Calculated properties

Calculations on a neutral Sc atom interacting with a neutral Mn atom in vacuum (most stable electronic state found within the spin-unrestricted approach) with scalar-relativistic LDA (remark: unlike r2SCAN's) yield a net number of unpaired spins (1.3 Å apart) of 0.00 and a net number of unpaired spins (1.4 Å apart) of 0.00. With scalar-relativistic Hartree-Fock, we obtain for a neutral Na atom interacting with a neutral I atom in vacuum (most stable electronic state found within the spin-unrestricted approach) (remark: unlike r2SCAN's) a net number of unpaired spins (0.2 Å apart) of 2 and a net number of unpaired spins (0.6 Å apart) of 2. With scalar-relativistic r2SCAN, we obtain for a neutral Be atom interacting with a neutral Mo atom in vacuum (most stable electronic state found within the spin-unrestricted approach) a net number of unpaired spins (0.8 Å apart) of 2, a net number of unpaired spins (0.9 Å apart) of 2, a net number of unpaired spins (1 Å apart) of 2, a net number of unpaired spins (1.1 Å apart) of 2, a net number of unpaired spins (1.3 Å apart) of 2 and a net number of unpaired spins (1.4 Å apart) of 2. Calculations on an isolated pair of neutral Cu and Cd atoms (lowest electronic state found, spin-unrestricted) with scalar-relativistic LDA (remark: unlike r2SCAN's) yield a net number of unpaired spins (0.5 Å apart) of 1 and a net number of unpaired spins (0.8 Å apart) of 1. With scalar-relativistic r2SCAN, we obtain for a neutral Cd atom interacting with a neutral Au atom in vacuum (most stable electronic state found within the spin-unrestricted approach) (remark: spin-contaminated, so the true ground state's may differ) a net number of unpaired spins (0.5 Å apart) of 1. Calculations on a neutral Zn atom interacting with a neutral Sr atom in vacuum (most stable electronic state found within the spin-unrestricted approach) with scalar-relativistic MP2 (remark: unlike r2SCAN's) yield a net number of unpaired spins (2.4 Å apart) of 0.00 and a net number of unpaired spins (2.6 Å apart) of 0.00. With scalar-relativistic r2SCAN, we obtain for a neutral K atom interacting with a neutral Ti atom in vacuum (most stable electronic state found within the spin-unrestricted approach) a net number of unpaired spins (0.5 Å apart) of 1, a net number of unpaired spins (0.6 Å apart) of 1, a net number of unpaired spins (0.7 Å apart) of 1, a net number of unpaired spins (0.8 Å apart) of 3, a net number of unpaired spins (0.9 Å apart) of 3 and a net number of unpaired spins (1 Å apart) of 5. Calculations on an isolated pair of neutral N and Hf atoms (lowest electronic state found, spin-unrestricted) with scalar-relativistic Hartree-Fock (remark: unlike r2SCAN's) yield a net number of unpaired spins (0.4 Å apart) of 3 and a net number of unpaired spins (0.9 Å apart) of 3.